an O vacancy with added S near the interface of amorphous HfO2 on amorphous In2O3, 2.4 Å into the amorphous In2O3 from interface 1 by TASK (remark: one site in one model; one charge is only metastable; the glass itself may hold the carrier; includes a wider rearrangement of the stack; the same calculation in HSE06 missed its lab check) => transition level above valence band of amorphous In2O3 (+4/+3) 2.80 eV